DFT results

crystal, symmetry, case, observed, method, remark, result
L21 TaFe2Al, -, +0.8% (110) biaxial strain, -, GGA-PBEsol, -, volume 12.6 Å³/atom
CaZn2In, No. 225, -, -, HISS+SOC, -, density of states within about 0.2 eV of the Fermi level 0.307 states/eV per atom
GePbSi2C3Sn, No. 8, -, -, vdW-DF3-opt1, -, formation energy 0.60 eV/atom
stannite Cu2CdSnS4, No. 121, at 1.5 GPa, "Cu2CdSnS4 (tetragonal, I-42m) at ambient pressure: band gap 1.4 eV", revPBE0, -, calculated smallest direct gap 1.952 eV
half-Heusler TiCoSb, -, -, -, HSE06 hybrid DFT, -, calculated band gap 1.41 eV
Li2NaTaS4, P-42m, +4.5% biaxial strain in the (001) plane, -, DFT-LDA, -, calculated band gap 3.07 eV
wurtzite InN, No. 186, -, "electron mobility 3200 cm²/(V s) (wurtzite, 298 K, low doping), hole mobility 30 cm²/(V s) (wurtzite, 300 K)", PBEsol on HSE06 bands with spin–orbit coupling, -, "electron mobility at 300 K (mean over directions) 6129 cm²/(V s); electron mobility at 300 K (in the basal plane) 6300 cm²/(V s); electron mobility at 300 K (along c) 5786 cm²/(V s); electron mobility at 300 K (in the strained plane, on average) 6043 cm²/(V s); electron mobility at 300 K (normal to the strained plane) 6300 cm²/(V s); hole mobility at 300 K (mean over directions) 54.79 cm²/(V s)"
HfGe, No. 225, -, -, rMS-RPBEl, -, density of states within about 0.2 eV of the Fermi level 0.267 states/eV per atom; mean Fermi velocity 5.029 10⁵ m/s
TaAu6Al, No. 123, -, -, GGA-PBEsol, -, density of states within about 0.2 eV of the Fermi level 0.320 states/eV per atom; elastic constant C11 260.8 GPa; elastic constant C12 84.75 GPa; elastic constant C13 162.1 GPa; elastic constant C33 228.4 GPa; elastic constant C44 44.10 GPa
CdIn2SiAsP3, Cm, -, -, PET-OMAD-S (machine-learned potential), -, volume 23.8 Å³/atom
V2Zn5Fe, C222, -, -, GGA-PBEsol, doubtful: two programs disagree under PBEsol, volume 13.0 Å³/atom
InGa5As6, P31m, +3% uniaxial strain along [11-20], -, GGA-PBEsol, -, "energy relative to the unstrained cell 6.694 meV/atom; uniaxial stress, positive in tension 2.987 GPa"